Calculations on HfTiN2 (P4/mmm) (at 5 GPa) with GGA-PBEsol yield an atomic volume of 10.3 Å3/atom.